First-principles data

[r²SCAN] LaMn₃Rh₃P₄ (P-6m2): magnetic moment = 0.60 μB per atom
[GGA-PBEsol] Tl2VCl3F3 (Fmm2): magnetic moment = 0.11 μB per atom
[r²SCAN] VO₂ (P-1), (100) slab, 9.2 Å thick film: magnetic moment = 0.33 μB per atom
[HSE] B2 ScCo: magnetic moment = 0.00 μB per atom